Simulation summary

Task: estimate the r2SCAN+rVV10//rev-vdW-DF2 result for the reaction CH3CH(CH3)OH* → CH3CH(CH2)OH* + H* on Ru(0001) precovered with 1.3 cod per nm² (1.59 nm² cell, cod: 1,5-cyclooctadiene) (remark: the same calculation in rev-vdW-DF2 missed its lab check on clean surfaces' barriers; the clean surface's cell may differ in width).
Answer: ΔE_TS relative to the clean surface (gas-phase reference for both) 0.33 eV